Calculated properties

HSEsol predicts that monoclinic NbO<sub>5</sub>V [Cm, #8] has a calculated band gap of 3.0 eV.